Calculated properties

[PET-OMat-S (machine-learned potential)] monoclinic HfVO₄ (Pc, monoclinic), (001) in-plane biaxial strain of -1%: strain energy per atom = 2.403 meV/atom, mean in-plane stress (negative in compression) = -3.537 GPa
[LDA] In2GaAlO6 (P-6m2), +1% biaxial strain in the (11-20) plane: strain energy per atom = 2.068 meV/atom, mean in-plane stress (negative in compression) = 2.992 GPa
[PET-OMAD-S (machine-learned potential)] HfTiGeSi3 (C2), -0.5% uniaxial strain along [100]: strain energy per atom = 0.305 meV/atom, uniaxial tensile stress (negative in compression) = -1.282 GPa
[PBEsol] β-tridymite SiO₂, uniaxial strain ε = -3% along [1-100]: strain energy per atom = 7.106 meV/atom, uniaxial tensile stress (negative in compression) = -4.367 GPa
[SevenNet-0 (machine-learned potential)] LiMn2S4 (Fd-3m), -1.5% uniaxial strain along [110]: strain energy per atom = 0.603 meV/atom, uniaxial tensile stress (negative in compression) = -0.747 GPa
[MACE-MPA-0+D3(BJ) (machine-learned potential)] trigonal CaMg₂PBi (P3m1, trigonal), (11-20) in-plane biaxial strain of +1.2%: strain energy per atom = 1.745 meV/atom, mean in-plane stress (negative in compression) = 0.919 GPa
[PET-OMat-S (machine-learned potential)] Ru3Ir5 (Amm2), +2.4% biaxial strain in the (001) plane, other dimensions held: strain energy per atom = 36.22 meV/atom, mean in-plane stress (negative in compression) = 15.97 GPa
[rev-vdW-DF2] hexagonal MoSeTe (P-6m2, hexagonal), (0001) in-plane biaxial strain of -2.4%: strain energy per atom = 15.95 meV/atom, mean in-plane stress (negative in compression) = -4.762 GPa
[PBE] trigonal YScInN₃ (P3m1, trigonal), +1.2% shear, axes [11-20] and [0001]: strain energy per atom = 0.474 meV/atom, tangential stress = 0.941 GPa
[Stillinger-Weber (force field)] W₂MoS₅Se, sheet, uniaxial ε = -0.5% along the shortest lattice translation: strain energy per atom = 0.253 meV/atom, uniaxial stress as force per unit width (positive for tension) = -0.568 N/m
[LDA] ScInN2 (P4/mmm), +1% uniaxial strain along [001]: strain energy per atom = 0.827 meV/atom, uniaxial tensile stress (negative in compression) = 2.477 GPa
[SevenNet-0 (machine-learned potential)] hexagonal Mn₃Ir (P6₃/mmc, hexagonal), uniaxial strain ε = +1.5% along [1-100]: strain energy per atom = -0.113 meV/atom, uniaxial tensile stress (negative in compression) = 0.143 GPa
[MEAM (force field)] orthorhombic Fe₂CoNi (Pmma, orthorhombic), (010) in-plane biaxial strain of +1%: strain energy per atom = 1.858 meV/atom, mean in-plane stress (negative in compression) = 2.497 GPa
[PET-MAD-S 1.6 (machine-learned potential)] tetragonal SnSiGe₂ (P-4m2, tetragonal), uniaxial strain ε = -3% along [100]: strain energy per atom = 6.888 meV/atom, uniaxial tensile stress (negative in compression) = -2.948 GPa
[PBEsol] t-ZrO₂, (110) in-plane biaxial strain of -2%: strain energy per atom = 13.07 meV/atom, mean in-plane stress (negative in compression) = -9.505 GPa
[vdW-DF-cx] InSe, sheet, +0.5% biaxial strain in its plane: strain energy per atom = 0.326 meV/atom, average in-plane stress σ_2D (+ tensile, − compressive) = 0.337 N/m
[PET-MAD-S 1.6 (machine-learned potential)] NbP (I41md), +0.5% biaxial strain in the (100) plane: strain energy per atom = 0.718 meV/atom, mean in-plane stress (negative in compression) = 1.417 GPa
[rev-vdW-DF2] trigonal Mo₂S₂TeSe (P3m1, trigonal), uniaxial strain ε = +1% along [11-20]: strain energy per atom = 0.982 meV/atom, uniaxial tensile stress (negative in compression) = 1.660 GPa
[MACE-MPA-0 (machine-learned potential)] tetragonal HoCoCd₂Ga₃ (P-4m2, tetragonal), (001) in-plane biaxial strain of -1.5%: strain energy per atom = 3.422 meV/atom, mean in-plane stress (negative in compression) = -1.930 GPa
[spline MEAM (force field)] hexagonal diamond Si (P6₃/mmc, hexagonal), (10-10) in-plane biaxial strain of -1%: strain energy per atom = 2.575 meV/atom, mean in-plane stress (negative in compression) = -2.029 GPa
[Stillinger-Weber (force field)] trigonal Zn₂SSe (P3m1, trigonal), (11-20) in-plane biaxial strain of +2%: strain energy per atom = 6.647 meV/atom, mean in-plane stress (negative in compression) = 2.430 GPa
[PBEsol] Y3C2Br (P-3m1), +1.5% biaxial strain in the (0001) plane: strain energy per atom = 5.180 meV/atom, mean in-plane stress (negative in compression) = 3.229 GPa
[GFN1-xTB (tight binding)] α-Ga₂O₃ (R-3c, rhombohedral), uniaxial strain ε = -1% along [0001]: strain energy per atom = 0.608 meV/atom, uniaxial tensile stress (negative in compression) = -1.852 GPa
[PBE+rVV10L] zinc-blende SiGe, (110) in-plane biaxial strain of +1.2%: strain energy per atom = 3.381 meV/atom, mean in-plane stress (negative in compression) = 2.050 GPa
[PET-OMat-S (machine-learned potential)] rhombohedral Fe₃GaBi (R-3m, rhombohedral), (0001) in-plane biaxial strain of +0.8%: strain energy per atom = 1.158 meV/atom, mean in-plane stress (negative in compression) = 1.439 GPa
[PBE+D3(BJ)] CaBi2SnO6 (R-3), +0.75% biaxial strain in the (0001) plane: strain energy per atom = 1.164 meV/atom, mean in-plane stress (negative in compression) = 1.593 GPa
[PBEsol] PdPtSe₂S₂, sheet, uniaxially strained by +2.25% along a shortest lattice vector, transverse dimensions unchanged: strain energy per atom = 4.148 meV/atom, uniaxial stress as force per unit width (positive for tension) = 1.195 N/m
[PET-OMat-S (machine-learned potential)] CaTi2O4 (Cmcm), +0.8% uniaxial strain along [010]: strain energy per atom = 0.476 meV/atom, uniaxial tensile stress (negative in compression) = 1.751 GPa
[SevenNet-0+D3(BJ) (machine-learned potential)] HfZrO4 (P-4m2), +1% biaxial strain in the (001) plane: strain energy per atom = 3.719 meV/atom, mean in-plane stress (negative in compression) = 5.279 GPa
[PBEsol] hexagonal Mo₃TlTe₃ (P6₃/m, hexagonal), uniaxial strain ε = -1.6% along [0001]: strain energy per atom = 3.789 meV/atom, uniaxial tensile stress (negative in compression) = -2.978 GPa
[r²SCAN] orthorhombic Ga₂AlAs₃ (Imm2, orthorhombic), (001) in-plane biaxial strain of +1.5%: strain energy per atom = 3.803 meV/atom, mean in-plane stress (negative in compression) = 1.749 GPa
[rev-vdW-DF2] β-SnSe, uniaxial strain ε = +0.8% along [001]: strain energy per atom = 0.278 meV/atom, uniaxial tensile stress (negative in compression) = 0.430 GPa